{"formula": "amorphous phase of TiO2", "case": "reaction Ti-O + NH3 → Ti-NH2 + H-O of one molecule with one Ti-O bond, initial state with the molecule next to one 1.78 Å bond chosen for a low-lying TS, where the attacked Ti has 5 O neighbors and the leaving O has 2 Ti, at 131° to that bond", "xc": "r2SCAN+rVV10", "remark": "a learned potential made the glass", "separation between the Ti under attack and the departing O [Å]": 1.82, "separation between the Ti under attack and the incoming molecule's N [Å]": 2.16, "distance between the attacking molecule's nitrogen and the transferring hydrogen [Å]": 1.02, "d(O_leaving–H_transferred) [Å]": 2.23}